First-principles data

[a calculation of effective masses (r2SCAN on HSE06's structure, without spin-orbit coupling)] chalcopyrite cadmium silicon diarsenide: energy separation between the VBM and the opposite-spin valence band edge = 0.00 eV